{"formula": "AlGaZn2Ca", "sg": "I-4m2", "xc": "GGA-PBEsol", "density of states N(E) averaged over approximately EF ± 0.2 eV [states/eV per atom]": 0.342, "orientationally averaged unscreened plasma frequency [eV]": 6.359, "ab-plane unscreened plasma frequency [eV]": 6.671, "ħω_p,c [eV]": 5.682, "orientation-averaged ρλ product [10⁻¹⁶ Ω m²]": 11.30, "basal-plane ρλ [10⁻¹⁶ Ω m²]": 10.68}
{"formula": "Al5Ag3", "sg": "Cmm2", "xc": "revTPSS", "density of states N(E) averaged over approximately EF ± 0.2 eV [states/eV per atom]": 0.365}